Calculated properties

LiZn3 [R32, No. 155]
functional: phonons alone in PBEsol, at 300 K
electron MFP at 300 K: 13.6 nm